Calculated properties

[MS2] SrRu2Ga3 in P6/mmm: DOS within ~0.2 eV of EF = 0.703 states/eV per atom
[HISS] NaIr2 in Fd-3m: calculated E_gap = 0.00 eV
[DFT-PBEsol] ordered Ti0.5Zr0.5Zn in P4/mmm: single-crystal elastic constant C44 = 92.06 GPa, Hill-averaged Poisson ratio = 0.309
[r2SCAN+D3(BJ)-ATM] AlAsO4 in F-43m: electron effective mass = 0.52 m0
[PET-OMAD-S (machine-learned potential)] LaRhSn3 in I4mm: E_f = -0.69 eV atom⁻¹
[mBEEF] GaAl2P2Sb in Imm2: hole effective mass mh* harmonically averaged over directions = 0.253 m0
[DFT-HSE06] Mo3As2P in P-62c: E_f = -0.43 eV atom⁻¹
[BEEF-vdW] ScPdAg in Cmcm: DOS within ~0.2 eV of EF = 0.523 states/eV per atom
[RS-DDH] CsKWO2F4 in Cm, +1.5% biaxial strain in the (001) plane: calculated smallest direct gap = 6.918 eV
[DFT-PBEsol] RhCu2Ga in P4/mmm: directionally averaged resistivity–mean free path product = 15.47 10⁻¹⁶ Ω m², ρ0λ within the basal plane = 12.54 10⁻¹⁶ Ω m², c-axis resistivity scaling figure of merit (ρ0λ) = 28.99 10⁻¹⁶ Ω m², Hill-averaged Poisson ratio = 0.316, vL (polycrystal) = 5.423 km/s, vt (polycrystal) = 2.811 km/s
[DFT-r2SCAN] ZnSnSb2 in I-42d, -3% uniaxial strain along [110], other dimensions held: E_strain = 8.419 meV per atom, uniaxial stress (tension positive) = -2.927 GPa
[PBEsol on HSE06 bands + SOC] TaPtGa in F-43m: orientation-averaged electron mobility at room temperature = 544.6 cm²/Vs, longitudinal electron mobility (parallel to stress, 300 K) = 544.6 cm²/Vs, average electron mobility perpendicular to the stress at room temperature = 544.6 cm²/Vs, directionally averaged hole mobility at room temperature = 224.8 cm²/Vs, hole mobility parallel to the applied stress at room temperature = 224.8 cm²/Vs, mean transverse hole mobility μh (⊥ loading axis, T = 300 K) = 224.8 cm²/Vs
[DFT-PBEsol] HgBe4S5 in I-4m2: mean atomic volume = 16.0 Å^3/atom
[DFT-r2SCAN] Sc3ZnS in Pm-3m: DOS within ~0.2 eV of EF = 0.470 states/eV per atom
[DFT-r2SCAN] TiFeIrIn in F-43m: lattice parameter along the a axis = 6.179 angstrom, density = 11.56 g/cm^3, mean nearest-neighbour distance = 2.676 angstrom, mean In–neighbor distance (8 nearest neighbors) = 2.676 angstrom
[TPSS] BaInO3 in Pm-3m: mean atomic volume = 15.3 Å^3/atom